Calculated properties

DFT-r2SCAN predicts that CeTa4O12 in I4/mmm, No. 139 has an energy above hull of 49 meV/atom, a cohesive energy of 7.26 eV/atom, a density of 7.53 g/cm³ and a formation energy with spin-orbit coupling of -3.149 eV/atom.
DFT-r2SCAN predicts that Li4AlTcO6 in C2, No. 5 has a states at the Fermi level per eV per atom of its element (Al 3p) of 0.002, a states at the Fermi level per eV per atom of its element (Tc 4d) of 0.25 and a states at the Fermi level per eV per atom of its element (O 2p) of 0.033.
r2SCAN+rVV10 predicts that BiPd2Te3 in P-3m1, No. 164 has a nearest neighbours (Pd–Te) of 2.67 Å and a nearest neighbours (Bi–Pd) of 2.84 Å.
DFT-r2SCAN gives K3LiCd2F9 in P-3m1, No. 164 a site moments (Cd) of 0.12 μB.